Formula  Space group  Theory  Bulk modulus [GPa]
cubic YScZnAg  F$\bar{4}$3m, no. 216  PBEsol  79
orthorhombic Ba$_{2}$Ga$_{3}$Sn  Pmm2, no. 25  PBEsol  42
monoclinic ScSb$_{3}$SeTe$_{5}$  Pm, no. 6  PET-OMat-S+D3(BJ) (machine-learned potential)  34
cubic Gd$_{3}$ScS  Pm$\bar{3}$m, no. 221  r²SCAN  55
LaBiRuAlO6  R3  MACE-MPA-0 (machine-learned potential)  141
Al4NPAs2  P-42m  PBEsol  95
GeSi5  Imm2  r²SCAN  93
hexagonal ordered KSe$_{0.5}$S$_{0.5}$  P6$_{3}$mc, no. 186  PET-OMAD-S (machine-learned potential)  17
orthorhombic Ca$_{3}$YLu$_{2}$Ir$_{6}$  Cmmm, no. 65  PET-OMat-S (machine-learned potential)  101
triclinic Ba$_{2}$Ra$_{4}$As$_{3}$I$_{3}$  P$\bar{1}$, no. 2  PET-MAD-S 1.6 (machine-learned potential)  22
Ca2PtO4  Pbam  MACE-MPA-0 (machine-learned potential)  110
tetragonal ZrAl$_{2}$Ga  I4/mmm, no. 139  PBEsol  110
cubic ZnZrRuRh  F$\bar{4}$3m, no. 216  PET-OMat-S (machine-learned potential)  167
monoclinic KRbAuBr$_{3}$I  Pm, no. 6  SevenNet-l3i5 (machine-learned potential)  7
tetragonal LaTi$_{2}$TaO$_{8}$  I$\bar{4}$m2, no. 119  PBEsol  183
tetragonal SrPbSe$_{2}$  P4/mmm, no. 123  WC  50